Calculated properties

Calculations on the Na_Li defect (site 2 of 3) in rhombohedral Li7TaO6 [R3, no. 146] (substituted fraction x = 1/14) with PBEsol yield a substitution energy of 1.41 eV. Calculations on Ga substituting for Ge in Ni2Ge [P63/mmc] (1 in 12) with HSE06 (remark: doubtful: it includes the strain energy of another functional's geometry) yield a substitution energy of -0.20 eV. Calculations on the Al_Cd defect in monoclinic CdHgZn2S4 [Pm, no. 6] (substituted fraction x = 1/4) with HSE06 (remark: doubtful: it includes the strain energy of another functional's geometry) yield a substitution energy of 0.07 eV. With r2SCAN, we obtain for the Cd_In defect in orthorhombic InB4P5 [Imm2, no. 44] (substituted fraction x = 1/5) a substitution energy of -0.20 eV. Calculations on the Cd_Ag defect (next to 9 Ag and 5 Sc) in tetragonal Sc2Ag3 [I4/mmm, no. 139] (substituted fraction x = 1/15) with r2SCAN yield a substitution energy of 0.07 eV. Calculations on the Se_Sb defect (site 5 of 5) in triclinic Ga5AlPSb5 [P1, no. 1] (substituted fraction x = 1/10) with rev-vdW-DF2 (remark: doubtful: it includes the strain energy of another functional's geometry) yield a substitution energy of -0.56 eV. With HSE06, we obtain for the P_C defect in hexagonal Ta4GaAlC2 [P-6m2, no. 187] (substituted fraction x = 1/8) (remark: doubtful: it includes the strain energy of another functional's geometry) a substitution energy of 2.48 eV. With PBEsol, we obtain for Sn substituting for Ga in La4Ga2Al [R-3m] (1 in 8) a substitution energy of -0.39 eV. With r2SCAN, we obtain for the Li_Ge defect in cubic Fe13Ge3 [Pm-3m, no. 221] (substituted fraction x = 1/6) (remark: doubtful: it includes the strain energy of another functional's geometry) a substitution energy of 0.88 eV. With PET-OMat-S (machine-learned potential), we obtain for the As_Te defect (site 1 of 2) in rhombohedral CsLaTe2 [R3m, no. 160] (substituted fraction x = 1/14) a substitution energy of 1.85 eV. Calculations on the Lu_Ag defect in tetragonal AgInTe2 [I-42d, no. 122] (substituted fraction x = 1/8) with r²SCAN+SOC yield a substitution energy of -0.45 eV. With r²SCAN-L, we obtain for Si substituting for B (next to 3 As and 1 P) in In3B3P5As [P3m1] (1 in 9) (remark: doubtful: it includes the strain energy of another functional's geometry) a substitution energy of -0.23 eV. Calculations on Bi substituting for Ge (site 2 of 3) in SnGeSe2 [P3m1] (1 in 9) with r2SCAN yield a substitution energy of 0.26 eV. With r2SCAN, we obtain for the Pb_Sn defect in orthorhombic SnGe5Si2 [Pmm2, no. 25] (substituted fraction x = 1/4) a substitution energy of 0.58 eV. Calculations on La substituting for Hf (15-fold site) in Hf5Si3 [P-31m] (1 in 30) with rev-vdW-DF2 (remark: doubtful: it includes the strain energy of another functional's geometry) yield a substitution energy of 1.45 eV. Calculations on the Al_Zn defect (site 6 of 6) in trigonal ZnO [P3m1, no. 156] (substituted fraction x = 1/18) with PET-OMat-S+D3(BJ) (machine-learned potential) yield a substitution energy of -2.78 eV. Calculations on the Al_Ga defect in monoclinic Ca3Mg2Ga [C2/m, no. 12] (substituted fraction x = 1/6) with PET-OMAD-S (machine-learned potential) yield a substitution energy of 0.52 eV. With r2SCAN, we obtain for the W_Ta defect in orthorhombic TaNbCo3Cu [Amm2, no. 38] (substituted fraction x = 1/6) a substitution energy of 0.64 eV. With HSE06, we obtain for the Li_Pt defect in A15 Mo3Pt (substituted fraction x = 1/8) a substitution energy of 1.69 eV. With PBEsol, we obtain for the Cr_Nb defect in cubic double perovskite Sr2AlNbO6 (substituted fraction x = 1/4) a substitution energy of 4.38 eV. Calculations on Ga substituting for Sn (site 2 of 2) in TiPd12Sn3 [P4/mmm] (1 in 6) with PBEsol yield a substitution energy of 0.15 eV. With r²SCAN-L, we obtain for the Y_Ru defect in modified-fluorite RuO2 (substituted fraction x = 1/8) (remark: doubtful: it includes the strain energy of another functional's geometry) a substitution energy of -5.06 eV. Calculations on a Rb-on-K substitution in KAg2 [P6_3/mmc, #194] (on 1 of 12 sublattice sites) with r2SCAN yield a substitution energy of 0.22 eV. With MACE-MPA-0 (machine-learned potential), we obtain for the Zr_Sc defect (8-fold site) in rhombohedral Sc4IrPt2Zn [R-3m, no. 166] (substituted fraction x = 1/16) a substitution energy of 0.55 eV.